Simulation summary

## YPdGa3 in Pnma
r2SCAN results
average Bader volume of Y: 16.5 Å^3
average Bader volume of Pd: 20.2 Å^3
average Bader volume of Ga: 18.7 Å^3

## C8H5F3N2O in P-1
r2SCAN+rVV10 results
average Bader volume of C: 8.4 Å^3
average Bader volume of H: 5.4 Å^3
average Bader volume of O: 16.8 Å^3
average Bader volume of N: 16.9 Å^3
average Bader volume of F: 14.1 Å^3

## Ti3In in Pm-3n
r2SCAN results
average Bader volume of Ti: 14.9 Å^3
average Bader volume of In: 27.5 Å^3

## Pt2CrSe6 in C2/m
r2SCAN+rVV10 results
average Bader volume of Pt: 17.4 Å^3
average Bader volume of Cr: 10.4 Å^3
average Bader volume of Se: 25.0 Å^3

## CsMnZrSe3 in Cmcm
r2SCAN+rVV10 results
average Bader volume of Cs: 35.9 Å^3
average Bader volume of Mn: 13.6 Å^3
average Bader volume of Zr: 14.5 Å^3
average Bader volume of Se: 33.6 Å^3

## NbCuIn2 in P4/mmm
r2SCAN results
average Bader volume of Nb: 17.1 Å^3
average Bader volume of Cu: 15.7 Å^3
average Bader volume of In: 19.6 Å^3

## antifluorite Li2S
r2SCAN results
average Bader volume of Li: 3.5 Å^3
average Bader volume of S: 39.0 Å^3

## La2MgIr3Ge4 in P-4m2
r2SCAN results
average Bader volume of La: 21.1 Å^3
average Bader volume of Mg: 6.0 Å^3
average Bader volume of Ir: 24.4 Å^3
average Bader volume of Ge: 18.3 Å^3

## CaLa5Au6 in Immm
r2SCAN results
average Bader volume of Ca: 14.7 Å^3
average Bader volume of La: 22.5 Å^3
average Bader volume of Au: 31.6 Å^3

## Cs2TlNbS4 in C2/m
r2SCAN+rVV10 results
average Bader volume of Cs: 39.2 Å^3
average Bader volume of Tl: 29.9 Å^3
average Bader volume of Nb: 14.5 Å^3
average Bader volume of S: 36.0 Å^3

## Sc3SnS6 in R-3
r2SCAN results
average Bader volume of Sc: 10.9 Å^3
average Bader volume of Sn: 17.0 Å^3
average Bader volume of S: 29.0 Å^3

## SrMg2Cu9 in P63/mmc
r2SCAN results
average Bader volume of Sr: 16.5 Å^3
average Bader volume of Mg: 6.6 Å^3
average Bader volume of Cu: 16.4 Å^3

## RbCaInTe3 in Cmcm
r2SCAN+rVV10 results
average Bader volume of Rb: 30.1 Å^3
average Bader volume of Ca: 14.8 Å^3
average Bader volume of In: 23.1 Å^3
average Bader volume of Te: 51.2 Å^3

## Y2Rh2CuSi3 in Amm2
r2SCAN results
average Bader volume of Y: 15.1 Å^3
average Bader volume of Rh: 18.9 Å^3
average Bader volume of Cu: 18.6 Å^3
average Bader volume of Si: 16.8 Å^3

## BaPdAl2 in Cmcm
r2SCAN results
average Bader volume of Ba: 29.4 Å^3
average Bader volume of Pd: 33.7 Å^3
average Bader volume of Al: 17.8 Å^3

## Sc4RhIr in C2/c
r2SCAN results
average Bader volume of Sc: 13.6 Å^3
average Bader volume of Rh: 29.0 Å^3
average Bader volume of Ir: 39.6 Å^3